First-principles data

PtAuAl4 [P4/mmm], Cd substituting for Al, 1 in 16; PET-MAD-S 1.6 (machine-learned potential); ΔE_sub 1.22 eV
tetragonal PtCoCu₂ [I4̄m2, no. 119]; MACE-MPA-0 (machine-learned potential); isotropic shear modulus μ (Hill approximation) 60.11 GPa; isotropic Young's modulus in the Voigt–Reuss–Hill (VRH) scheme 160.8 GPa; mixing energy relative to PtCu₃ and PtCo₃ in the I4/mmm structure 98.18 meV atom⁻¹; Voigt-Reuss-Hill Poisson ratio ν_VRH 0.337; isotropic aggregate VP 4.438 km/s; vt (polycrystal) 2.200 km/s
orthorhombic TiNi₂Cu [Pmmn, no. 59], point defect Nb_Ti, sublattice concentration 1/8; vdW-DF3-opt1 (remark: doubtful: it includes the strain energy of another functional's geometry); ΔE_sub 0.60 eV
PtCu₂, (001)-cut slab, ~11 Å thick; MS1; DOS near EF (about ±0.2 eV) 0.485 states/eV per atom